Crystal; Symmetry; Functional; Width of the central 80% of the occupied Ni d states [eV]
Zr5TiNi3; Fmmm; r2SCAN; 2.04
half-Heusler MgNiSb; -; r2SCAN; 2.25
Zr3TiNi2; No. 42; r2SCAN; 2.03